compound & symmetry & functional & remark & electron effective mass [electron masses] \\
\hline
tetragonal ordered Hg0.5Zn0.5Se & I-42d, no. 122 & HLE16 & - & 0.11 \\
orthorhombic Ca1 Mg1 P1 Sb1 Sr1 & Cmc21, no. 36 & DFT-r2SCAN & - & 0.34 \\
monoclinic Hf1 S2 Se2 Zr1 & C2/m, no. 12 & HSE06+D3(BJ) & - & 0.59 \\
tetragonal Br2 H1 Tl1 & I4/mcm, no. 140 & DFT-HSE06 & - & 0.32 \\
monoclinic Cd1 O7 V2 Zn1 & C2, no. 5 & DFT (LDA) & - & 1.80 \\
tetragonal Ac1 O1 P1 Zn1 & P4/nmm, no. 129 & DFT-PBEsol & - & 0.24 \\
CdBe2HgTe4 & I-42m & vdW-DF2 & - & 0.07 \\
orthorhombic Au1 S2 Se1 Th1 Tl1 & Cmcm, no. 63 & WC & doubtful & 0.50 \\